First-principles data

Compound	Case	Method	Remark	Average bond length of 3-fold coordinated surface N [angstrom]	Average Bader charge of 3-fold coordinated surface N [e]
8-cation-layer free-standing (11-20) slab of hexagonal wurtzite GaN (P63mc)	bare	r2SCAN+rVV10	not checked against measurements	1.87	-1.53